Simulation summary

Formula, Space group, System, Functional, Result, measured
VNb₄N₆, P6₃22, -, r2SCAN meta-GGA, bulk modulus 266 GPa, -
SnIn₂O₄, I4/mmm, -, r2SCAN+rVV10, volume 14.9 Å³/atom, -
MgCuGe₃N₅, C2, -, r2SCAN meta-GGA, density 5.53 g/cm³; energy above competing phases 127 meV/atom; cohesive energy 4.36 eV/atom, -
LaCo2F7, P21/c, -, r2SCAN+U, energy of formation -3.15 eV/atom, -
ZrO2(CO2), C2, no spin, r2SCAN+rVV10, calculated least direct gap 4.57 eV, -
Al₃MnLi₃O₇, Cm, -, r2SCAN+U, volume 8.4 Å³/atom, -
Ga₂Se, P1̄, -, r2SCAN+rVV10, energy of formation -0.40 eV/atom, -
V₃CrO₈, P1̄, -, "r2SCAN+U fit to orders, Monte Carlo", Curie temperature by the fit to orders 127 K, -
VMo2S4, C2/m, "double counting: fixed, kelvin: 600", PBEsol+DMFT at 600 K with a fixed double counting, "magnetic ions' share of the states at the poorer edge of the gap by DMFT, taken as 0 if there is no gap or a wide band sets it 0.00 %", -
Zn₃RhSb₃, Pm, -, r2SCAN+rVV10, volume 21.0 Å³/atom, -
Fe3O2F5, P21/c, -, r2SCAN+U, bulk modulus 91 GPa, -
Sn₂O, C2, -, r2SCAN+rVV10, energy of formation -0.94 eV/atom, -
Li3FeN2, Pmma, -, r2SCAN meta-GGA, energy of formation -0.54 eV/atom, -
SnBiGeO₅, C2/c, -, r2SCAN+rVV10, density 6.97 g/cm³; energy above competing phases 70 meV/atom; cohesive energy 4.71 eV/atom, -
Sc2InN3, I4mm, -, r2SCAN meta-GGA, volume 15.3 Å³/atom, -
Ti₂CaTe₅, P1̄, -, r2SCAN meta-GGA, volume 30.1 Å³/atom, -
Mn₃SiBi₂, P1̄, -, r2SCAN+rVV10, density 8.41 g/cm³; energy above competing phases 84 meV/atom; cohesive energy 3.51 eV/atom; states at Fermi level 0.46 per eV per atom, -
Ga₃Th₄La₃, P4/mbm, -, r2SCAN meta-GGA, density 8.61 g/cm³; energy above competing phases 117 meV/atom; cohesive energy 4.71 eV/atom; states at Fermi level 1.13 per eV per atom, -
Be₄AlHC₂O, P6₃mc, -, r2SCAN meta-GGA, energy of formation -0.70 eV/atom, -
CaYH4, P4/mmm, reaction: release_H2, the RPA on a reaction (on r2SCAN's orbitals), energy to give off H2 by the RPA 1.63 eV per molecule, -
NiSO₄, Cmcm, -, r2SCAN+U, energy of formation -1.52 eV/atom, "formation enthalpy -213 kcal/mol (298 K, dissociation pressure)"
Mg2ZnTe3, Cmc21, -, r2SCAN meta-GGA, bulk modulus 41 GPa, -
Fe₄NaAs₁₂, Im3̄, -, r2SCAN meta-GGA, volume 17.0 Å³/atom, -
BaBeO2, Cmce, -, diffusion Monte Carlo on cohesion (with LDA's fixed nodes), cohesive energy by diffusion Monte Carlo 5.63 eV per atom, -